Computed values

α-cristobalite-type SiO2(101) with a surface NH2 concentration of 4.9 × 10¹⁸ m⁻², surface N atom (bonded to 3 H and Si; donating an H bond to Br, donating an H bond to N; 0.1 Å below the adsorbate-free surface's top heavy atom) beside reacted HBr (split into Br (with no bond to the surface) and H (on N)), coverage 0.61 per nm²
functional: r2SCAN ΔSCF on r2SCAN+rVV10 geometries
remark: its lab check passed, but had no case like this; one of several forms of this termination; the surface is metastable, as it has a lower form; other products may be lower
binding energy Eb of the nitrogen 1s level with respect to the vacuum level of the surface without adsorbates (calibrated to one measured line): 404.90 eV

CH3O(ad) on a Mo(110) slab preloaded with 2.3 C5H4Et groups per nm², 1.75 nm² cell
functional: r2SCAN+rVV10//rev-vdW-DF2
remark: the same calculation in rev-vdW-DF2 missed its lab check on clean surfaces
ΔEf (vs. CH4(g), H2O(g), H2(g)): -0.13 eV

(100) face of MgO with no adsorbed species, one impact of a neutral 25 eV Ar atom, incident along the normal, on a line that passes 1.09 Å from O at the top and 1.11 Å from Mg at the top, slab at 0 K, depths below the host's highest atom, negative above it
functional: r2SCAN molecular dynamics
remark: the total energy wasn't well conserved; one trajectory, not a mean
potential energy change at 230.8 fs: 7.21 eV

rutile SnO2 (P42/mnm), Zn on Sn's site, charge +1, spin 3/2, about Cs symmetry, nucleus: Zn with 3 O at 1.94 to 1.95 Å, part of the defect, 2.36 Å from the atom with the most spin
functional: DD-PBE0 on HSE06 geometries
remark: a lower, rearranged state exists
CQ(⁶⁷Zn): 26.9 MHz
spin density integrated over the atom's Voronoi cell: -0.004 electrons

wurtzite AlN (P63mc), Li on Al's site next to Li on Al's site, charge -1, spin 1/2, about C1 symmetry, nucleus: N with 4 Al at 1.88 to 1.90 Å, 3.48 Å from the atom with the most spin
functional: HSE06
remark: the ground state is unsure
integrated p spin density inside the atomic PAW sphere: 0.016 electrons

4H-SiC (P6_3mc), Os_Si defect, 4H polytype, charge -1, spin 1/2, on the hexagonal site of Si, about Cs symmetry, nucleus: Si with 4 C at 1.88 to 1.90 Å, 3.09 Å from the atom with the most spin, mean of 2 alike
functional: r2SCAN on HSE06 geometries
spin density integrated over the atom's Voronoi cell: 0.011 electrons

clean ZnS(110) in the B3 (zinc-blende) structure, etch step *SH + *SH → *S + H2S(g) (H2S forming from SH and a neighbouring SH; once the site has reacted with 2 HBr), 1.22 nm² cell
functional: r2SCAN+rVV10
remark: not checked against measurements; the initial surface may have a lower form
ΔE_rxn including desorption of the products: 1.09 eV
ΔE_rxn before desorption of the products: 0.06 eV

gas-phase reaction CoCp(CO) + Si(OOH)(OSiH3)3 → CoH(OOSi(OSiH3)3)Cp(CO), second reactant: a molecular model of a hydroperoxide; surface modeled: silica
functional: PBE0-D3(BJ)//ωB97X-D3(BJ)
remark: not checked against measurements
enthalpy of activation at 298 K (singlet pathway, from separated reactants): 67.0 kJ/mol

CaMgSi2O6 (amorphous), reaction Ca-O + H2 → Ca-H + H-O of one molecule with one Ca-O bond, at one 2.47 Å bond picked as typical, with the attacked Ca bonded to 5 O, and the leaving O to 1 Si, 2 Mg and 1 Ca at angles of 92°, 97° and 117° to the bond
functional: r2SCAN on r2SCAN+rVV10 geometries
remark: barely checked against measurements; a learned potential made the glass; other bonds change too; probably about 0.2 eV too low, to judge by coupled cluster on molecules; the search is unsure in glasses with a metal
activation energy relative to the molecule's lowest-energy state next to the bond: 2.75 eV

clean Ge(001)-(2×1) apart from the reaction site, reaction SiCl3* → SiCl2* + Cl* (decomposition of an adsorbed fragment; the group's Cl moves to a surface Ge atom that is bonded to its site, and its Si atom bonds to a surface Ge atom that is bonded to its site) at neighbouring atoms of two dimers in one row (Ge-SiCl3 and Ge-Cl), 2.56 nm² cell
functional: RPBE//r2SCAN+rVV10
remark: not checked against measurements
reaction energy for forming the product at the most favorable site found: 0.02 eV

clean Ru(0001) + 1.3 O/nm², recoil ejection of Ru from the surface, kick along the outward normal to the Ru atom, which has 9 Ru-Ru and 1 Ru-O bonds to the surface and lies 1.09 Å below the highest atom, 0.76 nm² cell at 0 K, one trajectory after a recoil of 9.393 eV
functional: r2SCAN molecular dynamics
normal kinetic energy of the Ru atom at 13.97 fs: 7.90 eV
normal kinetic energy of the Ru atom at 25.96 fs: 6.62 eV
normal kinetic energy of the Ru atom at 41.66 fs: 5.38 eV
normal kinetic energy of the Ru atom at 59.2 fs: 3.98 eV
normal kinetic energy of the Ru atom at 77.2 fs: 2.89 eV
normal kinetic energy of the Ru atom at 101.2 fs: 1.88 eV

gas-phase dissociative ionization e⁻ + TiCl(NMe2) → TiCl + NMe2⁺ (rearranged) + 2 e⁻
functional: B2GP-PLYP-D3(BJ)//ωB97X-D3(BJ)
remark: not checked against measurements
minimum energy thermochemically required for the reaction at 0 K: 9.37 eV

a shorted capacitor of polar (Pca21) Hf0.5Zr0.5O2 (001) between W(110) electrodes, 8 cation planes thick, ordered alloy, bcc W strained to fit the film, abrupt single-domain model, polarization counted from cubic fluorite, with Sr in place of all the outermost cations and 1 O removed for each outermost cation at its top interface, at the bottom electrode
functional: LDA on r2SCAN+rVV10 geometries
remark: the same calculation in r2SCAN+rVV10 missed its lab check; includes any change in the interface's bonding
ΔφBn on switching P from pointing toward the electrode to pointing away from it: -0.19 eV

Si2N2O (Cmc2_1), B_Si-N_O pair, charge +1, spin 1/2, about C1 symmetry, nucleus: Si with 4 N at 1.66 to 1.77 Å, 1.75 Å from the atom with the most spin
functional: HSE06
remark: the isotropic part lacks core polarization
²⁹Si principal hyperfine coupling constant (smallest in magnitude): 27.0 MHz
median-magnitude eigenvalue of A(²⁹Si): 29.2 MHz
largest-magnitude principal component of A(²⁹Si): 34.2 MHz

Pb-doped In2O3 (Ia-3, 6.25% of In sites substituted, 1.9×10²¹ cm⁻³), periodic array of neutral dopants, site beside 6 O, at the undoped r2SCAN lattice, a competing form, moved to the site beside 6 O, site symmetry -3
functional: r2SCAN
remark: not checked against measurements
total-energy difference relative to the preferred form with 2 site symmetry: 0.03 eV
average first-shell distance around lead: 2.266 Å
Pb off-center displacement: 0.00 Å

interstitial H near the interface of HfO2/SiO2 on Si(110), 6.5 Å into the Si from interface 1, the upper (110) face of Si against SiO2, bonded to 2 Si at charge +1, bonded to 1 Si at charge -1
functional: HISS
remark: one site in one model; the same calculation in HSE06 missed its lab check
effective correlation energy U_eff at charge state 0: -0.37 eV